DFT results

CaBeTeO5 [C2/c, no. 15] was studied in hybrid DFT (HSE06), where its computed band gap Eg equals 4.6 eV.
Within r2SCAN+rVV10, CeGdSbI2 [P3m1] is found to have a computed band gap Eg of 0.0 eV.